Simulation summary

the aqueous cleavage of the Si-Ge bond of Si(OH)F2-GeH3 (a cluster model of SiGe) by F⁻, 3 further explicit waters, etchant at 1 mol/L, associative path; LC-ωPBE-D3(BJ)/SMD//B3LYP-D4 (remark: this method missed its lab check; the change with temperature is unreliable; ωB97M-V's barriers for Ge and SiGe are far above those from measured etch rates); log10 of the per-bond transition state theory rate in s⁻¹ at 80 °C in 1 M etchant: 0.7
aqueous GaCl2(H2O)-OGa(OH)2(H2O) + HF reaction (Ga–O cleavage, Ga2O3 cluster model), plus 3 explicit H2O, etchant conc. 1 M, route beginning with attachment of the incoming group to the metal; PBE0-D3(BJ)/SMD//B3LYP-D4 (remark: this method missed its lab check; the change with temperature is unreliable; the metal has fewer neighbors than in many solids, so may react far more easily than its film; the metal may hold too few waters; ωB97M-V's barriers on metals are below measured ones; forms with a further bridge, which can be much lower, were left out); log10 of the per-bond transition state theory rate in s⁻¹ at 80 °C in 1 M etchant: 7.3
Ga-N hydrolysis step in acidic wet etching of GaN (modeled by the Ga(OH)2(H2O)-NH2 cluster) with aqueous H3O⁺, hydrolysis in 1 M etchant with 3 extra explicit solvent waters; PBE0-D3(BJ)/SMD//B3LYP-D4 (remark: this method missed its lab check; the change with temperature is unreliable; the metal has fewer neighbors than in many solids, so may react far more easily than its film; the metal may hold too few waters; ωB97M-V's barriers on metals are below measured ones); log10 of the per-bond transition state theory rate in s⁻¹ at 80 °C in 1 M etchant: 4.4
the aqueous cleavage of the Ge-O bond of Ge(GeH3)(OH)2-OGeH3 (a cluster model of germanium's native oxide) by acid hydrolysis with H3O⁺, 3 further explicit waters, etchant at 1 mol/L, associative path; r2SCAN-D4/SMD//B3LYP-D4 (remark: this method missed its lab check; the change with temperature is unreliable; probably too high, as the hydronium must stay beside the bond); log10 of the per-bond transition state theory rate in s⁻¹ at 80 °C in 1 M etchant: 5.4; log10 of the per-bond transition state theory rate in s⁻¹ at 160 °C in 1 M etchant: 4.9
acid hydrolysis of the Si–Br bond in Si(SiH3)3–Br (a cluster model of halogen-etched silicon) by H3O⁺ in aqueous solution, no further explicit waters, etchant at 1 mol/L, direct path with no adduct; LC-ωPBE-D3(BJ)/SMD//B3LYP-D4 (remark: this method missed its lab check; the change with temperature is unreliable; with so few waters the barrier may be far off); log10 of the per-bond transition state theory rate in s⁻¹ at 80 °C in 1 M etchant: -18.9; log10 of the per-bond transition state theory rate in s⁻¹ at 160 °C in 1 M etchant: -14.2
the aqueous cleavage of the Si-O bond of Si(OH)3-OAl(OH)2(H2O) (a cluster model of a silicate of Al) by water, 3 further explicit waters, in pure water, associative path; PBE0-D3(BJ)/SMD//B3LYP-D4 (remark: this method missed its lab check; the change with temperature is unreliable; the metal has fewer neighbors than in many solids, so may react far more easily than its film; the metal may hold too few waters; forms with a further bridge, which can be much lower, were left out); base-10 logarithm of the per-bond Eyring rate (s⁻¹) in neat water at 80 °C: 0.9; base-10 logarithm of the per-bond Eyring rate (s⁻¹) in neat water at 160 °C: 3.0
aqueous oxidation of the Si-Si bond of SiH(OSiH3)2-SiH3 (a cluster model of silicon's native oxide) by peracetic acid with HF, 3 additional explicit water molecules, 1 M preassociated etchant, stepwise oxidation; ωB97M-V/C-PCM//B3LYP-D4 (remark: this method missed its lab check; the change with temperature is unreliable); log10 of the Eyring rate constant per bond (s⁻¹) at 80 °C and 1 M preassociated etchant: -3.8
cleavage of the Ge–O bond in Ge(OH)3-OH by H2O2 in aqueous solution without breaking the O-O bond of H2O2, 3 extra explicit H2O, [etchant] = 1 M, associative pathway; ωB97M-V/C-PCM//B3LYP-D4 (remark: this method missed its lab check; the change with temperature is unreliable); log10 of the per-bond transition state theory rate in s⁻¹ at 80 °C in 1 M etchant: 3.4
the aqueous cleavage of the Ga-P bond of Ga(OH)2(H2O)-PH2 (a cluster model of GaP) by H3PO4, 4 further explicit waters, etchant at 1 mol/L, a path on which the metal first binds the new group; r2SCAN-D4/SMD//B3LYP-D4 (remark: this method missed its lab check; the change with temperature is unreliable; the metal has fewer neighbors than in many solids, so may react far more easily than its film; the metal may hold too few waters; ωB97M-V's barriers on metals are below measured ones); log10 of the per-bond transition state theory rate in s⁻¹ at 80 °C in 1 M etchant: 5.1; log10 of the per-bond transition state theory rate in s⁻¹ at 160 °C in 1 M etchant: 6.5
HF-mediated oxidation of the Ge-H linkage of cluster GeH(SiH3)2-H (SiGe model) by peracetic acid in H2O, microsolvated by 3 additional waters, 1 M etchant with its components preassociated, oxidation in a single step; ωB97M-V/C-PCM//B3LYP-D4 (remark: this method missed its lab check; the change with temperature is unreliable; B3LYP-D4 and ωB97M-V disagree, so the saddle may be misplaced; probably too high, as this functional overestimates saddles with a long O-O bond; ωB97M-V's barriers for Ge and SiGe are far above those from measured etch rates); log10 of the Eyring rate constant per bond (s⁻¹) at 80 °C and 1 M preassociated etchant: -8.3
the aqueous cleavage of the Si-O bond of SiH(SiH3)2-OH (a cluster model of silicon) by acid hydrolysis with H3O⁺, 3 further explicit waters, etchant at 1 mol/L, associative path; DLPNO-CCSD(T)/CBS//B3LYP-D4 plus ωB97M-V/SMD solvation (remark: this method missed its lab check; the change with temperature is unreliable; probably too high, as the hydronium must stay beside the bond); log10 of the per-bond transition state theory rate in s⁻¹ at 80 °C in 1 M etchant: 2.2; log10 of the per-bond transition state theory rate in s⁻¹ at 160 °C in 1 M etchant: 2.5
the aqueous cleavage of the Si-O bond of SiF3-OTi(OH)3 (a cluster model of a silicate of Ti) by water (helped by H3PO4), 3 further explicit waters, etchant at 1 mol/L, associative path; ωB97M-V/C-PCM//B3LYP-D4 (remark: this method missed its lab check; the change with temperature is unreliable; the metal has fewer neighbors than in many solids, so may react far more easily than its film; the metal may hold too few waters; forms with a further bridge, which can be much lower, were left out); log10 of the per-bond transition state theory rate in s⁻¹ at 80 °C in 1 M etchant: 3.3; log10 of the per-bond transition state theory rate in s⁻¹ at 160 °C in 1 M etchant: 3.8
the aqueous cleavage of the Si-N bond of Si(OH)3-NHSiH3 (a cluster model of silicon nitride) by HF, no further explicit waters, etchant at 1 mol/L, associative path; ωB97M-V/C-PCM//B3LYP-D4 (remark: this method missed its lab check; the change with temperature is unreliable; ωB97M-V's Si-N barriers are far below those from measured etch rates); log10 of the per-bond transition state theory rate in s⁻¹ at 80 °C in 1 M etchant: 3.9
aqueous cleavage of the Si-P bond of Si(OH)3-PH2 (a cluster model of phosphorus-doped silicon) by F⁻, 3 extra explicit H2O, [etchant] = 1 M, associative pathway; r2SCAN-D4/SMD//B3LYP-D4 (remark: this method missed its lab check; the change with temperature is unreliable); log10 of the per-bond transition state theory rate in s⁻¹ at 80 °C in 1 M etchant: 6.3
aqueous HF + HCl etch step that breaks the Si-N bond of the SiCN model cluster Si(CH3)3-NHSiH3, extra explicit H2O: 3, etchant: 1 mol/L, preassociated, pathway: direct, no adduct; LC-ωPBE-D3(BJ)/SMD//B3LYP-D4 (remark: this method missed its lab check; the change with temperature is unreliable; ωB97M-V's Si-N barriers are far below those from measured etch rates); log10 of the Eyring rate constant per bond (s⁻¹) at 80 °C and 1 M preassociated etchant: 6.8
breaking of the Cd-Se bond in a cluster model of CdSe, Cd(OH)(H2O)2-SeH, on reaction with OH⁻ in the aqueous phase, hydrolysis in 1 M etchant with 3 extra explicit solvent waters; r2SCAN-D4/SMD//B3LYP-D4 (remark: this method missed its lab check; the change with temperature is unreliable; the metal has fewer neighbors than in many solids, so may react far more easily than its film; the metal may hold too few waters; ωB97M-V's barriers on metals are below measured ones); log10 of the per-bond transition state theory rate in s⁻¹ at 80 °C in 1 M etchant: 3.8
the aqueous cleavage of the Y-O bond of Y(OH)2(H2O)-OSi(OH)3 (a cluster model of a silicate of Y) by HF2⁻, 3 further explicit waters, etchant at 1 mol/L, a path on which the metal first binds the new group; r2SCAN-D4/SMD//B3LYP-D4 (remark: this method missed its lab check; the change with temperature is unreliable; the metal has fewer neighbors than in many solids, so may react far more easily than its film; the metal may hold too few waters; ωB97M-V's barriers on metals are below measured ones; forms with a further bridge, which can be much lower, were left out); log10 of the per-bond transition state theory rate in s⁻¹ at 80 °C in 1 M etchant: 8.5
aqueous-phase hydrolysis of the Ge-O linkage by water in the Ge(OH)3-OGe(OH)3 cluster representing GeO2, with 1 more explicit water, in pure H2O, adduct-forming associative path; ωB97M-V/C-PCM//B3LYP-D4 (remark: this method missed its lab check; the change with temperature is unreliable); base-10 logarithm of the per-bond Eyring rate (s⁻¹) in neat water at 80 °C: 1.1; base-10 logarithm of the per-bond Eyring rate (s⁻¹) in neat water at 160 °C: 1.7
the aqueous cleavage of the Si-N bond of Si(NHSiH3)F2-NHSiH3 (a cluster model of silicon nitride) by H3PO4 with H3O⁺, 3 further explicit waters, etchant at 1 mol/L, its parts already together, associative path; r2SCAN-D4/SMD//B3LYP-D4 (remark: this method missed its lab check; the change with temperature is unreliable; ωB97M-V's Si-N barriers are far below those from measured etch rates); log10 of the Eyring rate constant per bond (s⁻¹) at 80 °C and 1 M preassociated etchant: 3.6; log10 of the Eyring rate constant per bond (s⁻¹) at 160 °C and 1 M preassociated etchant: 3.6
aqueous cleavage of the Si-O bond of SiH2(SiH3)-OH (a cluster model of silicon) by OH⁻, 3 extra explicit H2O, [etchant] = 1 M, associative pathway; DLPNO-CCSD(T)/CBS//B3LYP-D4 plus ωB97M-V/SMD solvation (remark: this method missed its lab check; the change with temperature is unreliable); log10 of the per-bond transition state theory rate in s⁻¹ at 80 °C in 1 M etchant: 3.9
Ge–N bond breaking by acid (H3O⁺) hydrolysis at an oxidized germanium nitride surface in water (cluster model: GeF3-NHGe(OH)3), 3 extra explicit H2O, [etchant] = 1 M, associative pathway; r2SCAN-D4/SMD//B3LYP-D4 (remark: this method missed its lab check; the change with temperature is unreliable; probably too high, as the hydronium must stay beside the bond); log10 of the per-bond transition state theory rate in s⁻¹ at 80 °C in 1 M etchant: 4.4; log10 of the per-bond transition state theory rate in s⁻¹ at 160 °C in 1 M etchant: 5.9
the aqueous cleavage of the Cd-S bond of Cd(OH)(H2O)2-SH (a cluster model of CdS) by acid hydrolysis with H3O⁺, 3 further explicit waters, etchant at 1 mol/L, hydrolysis; LC-ωPBE-D3(BJ)/SMD//B3LYP-D4 (remark: this method missed its lab check; the change with temperature is unreliable; the metal has fewer neighbors than in many solids, so may react far more easily than its film; the metal may hold too few waters; ωB97M-V's barriers on metals are below measured ones); log10 of the per-bond transition state theory rate in s⁻¹ at 80 °C in 1 M etchant: 4.6; log10 of the per-bond transition state theory rate in s⁻¹ at 160 °C in 1 M etchant: 6.1
the aqueous cleavage of the Si-N bond of Si(NHSiH3)(OH)2-NHSiH3 (a cluster model of silicon nitride) by H2PO4⁻, 3 further explicit waters, etchant at 1 mol/L, associative path; ωB97M-V/C-PCM//B3LYP-D4 (remark: this method missed its lab check; the change with temperature is unreliable; ωB97M-V's Si-N barriers are far below those from measured etch rates); log10 of the per-bond transition state theory rate in s⁻¹ at 80 °C in 1 M etchant: 2.6; log10 of the per-bond transition state theory rate in s⁻¹ at 160 °C in 1 M etchant: 2.4
aqueous Si(OSiH3)F2-OSiH3 + H3PO4 reaction (Si–O cleavage, SiO2 cluster model), no further explicit waters, etchant at 1 mol/L, associative path; r2SCAN-D4/SMD//B3LYP-D4 (remark: this method missed its lab check; the change with temperature is unreliable); log10 of the per-bond transition state theory rate in s⁻¹ at 80 °C in 1 M etchant: 3.1; log10 of the per-bond transition state theory rate in s⁻¹ at 160 °C in 1 M etchant: 3.1
aqueous Si-Si cleavage reaction between HF and the Si(SiH3)(OH)2-SiH3 cluster model of silicon, 2 extra explicit H2O, [etchant] = 1 M, associative pathway; ωB97M-V/C-PCM//B3LYP-D4 (remark: this method missed its lab check; the change with temperature is unreliable); log10 of the per-bond transition state theory rate in s⁻¹ at 80 °C in 1 M etchant: -2.3
the aqueous cleavage of the Si-O bond of Si(OH)3-OH by H3PO4, no further explicit waters, etchant at 1 mol/L, associative path; DLPNO-CCSD(T)/CBS//B3LYP-D4 plus ωB97M-V/SMD solvation (remark: this method missed its lab check; the change with temperature is unreliable); log10 of the per-bond transition state theory rate in s⁻¹ at 80 °C in 1 M etchant: 1.8; log10 of the per-bond transition state theory rate in s⁻¹ at 160 °C in 1 M etchant: 2.2
reaction in which H2SO5 oxidizes the Si-Si bond of the silicon model cluster Si(SiH3)2F-SiH3 in water, 3 additional explicit water molecules, 1 M preassociated etchant, stepwise oxidation; LC-ωPBE-D3(BJ)/SMD//B3LYP-D4 (remark: this method missed its lab check; the change with temperature is unreliable); log10 of the Eyring rate constant per bond (s⁻¹) at 80 °C and 1 M preassociated etchant: -6.1; log10 of the Eyring rate constant per bond (s⁻¹) at 130 °C and 1 M preassociated etchant: -5.0
the aqueous cleavage of the Si-Si bond of SiF3-SiH2F (a cluster model of silicon) by HF, 3 further explicit waters, etchant at 1 mol/L, associative path; ωB97M-V/C-PCM//B3LYP-D4 (remark: this method missed its lab check; the change with temperature is unreliable); log10 of the per-bond transition state theory rate in s⁻¹ at 80 °C in 1 M etchant: -5.2
H3PO4-facilitated rupture of the Si–N linkage Si(NH2)2-NH by H2O in a cyclic Si(NH2)2NH(SiH2NH)3 cluster model of silicon nitride under aqueous conditions, 3 extra explicit H2O, [etchant] = 1 M, associative pathway; r2SCAN-D4/SMD//B3LYP-D4 (remark: this method missed its lab check; the change with temperature is unreliable; probably overstates the barrier, as another protonated group would leave first; another path, with a much lower barrier, may be taken instead; ωB97M-V's Si-N barriers are far below those from measured etch rates); log10 of the per-bond transition state theory rate in s⁻¹ at 80 °C in 1 M etchant: 4.8; log10 of the per-bond transition state theory rate in s⁻¹ at 160 °C in 1 M etchant: 6.2
aqueous oxidation of the Si-P bond of SiH2(OH)-PH2 (a cluster model of phosphorus-doped silicon) by ClO⁻, microsolvated by 3 additional H2O, c(etchant) = 1 mol/L, oxidation in multiple steps; PBE0-D3(BJ)/SMD//B3LYP-D4 (remark: this method missed its lab check; the change with temperature is unreliable; only the oxidant's O transfer was searched, and its Cl transfer may be much faster); log10 of the per-bond transition state theory rate in s⁻¹ at 80 °C in 1 M etchant: 5.8
HF-assisted hydrolysis of the Si–O bond in the SiO2 cluster model Si(OSiH3)3-OH in aqueous solution, 3 extra explicit H2O, [etchant] = 1 M, associative pathway; PBE0-D3(BJ)/SMD//B3LYP-D4 (remark: this method missed its lab check; the change with temperature is unreliable); log10 of the per-bond transition state theory rate in s⁻¹ at 80 °C in 1 M etchant: -1.2
the aqueous cleavage of the Si-F bond of Si(OH)3-F by acid hydrolysis with H3O⁺, no further explicit waters, etchant at 1 mol/L, associative path; ωB97M-V/C-PCM//B3LYP-D4 (remark: this method missed its lab check; the change with temperature is unreliable; with so few waters the barrier may be far off); log10 of the per-bond transition state theory rate in s⁻¹ at 80 °C in 1 M etchant: -6.7; log10 of the per-bond transition state theory rate in s⁻¹ at 160 °C in 1 M etchant: -4.3